Computed values

Compound  System  Theory  Remark  ¹⁷O quadrupolar coupling constant C_Q [MHz]
amorphous InGaZnO4  O atom (bonded to 1 In, 1 Ga and 1 Zn; 3.27 Å from the defect) at an O vacancy (charge +2; the missing O was bonded to 2 In and 1 Ga; nearest metals In at 2.3 Å, Ga at 2.9 Å, In at 3.0 Å, Ga at 3.7 Å and Ga at 3.8 Å)  LAK on r2SCAN geometries  such values missed their lab check; a learned potential made the glass  4.37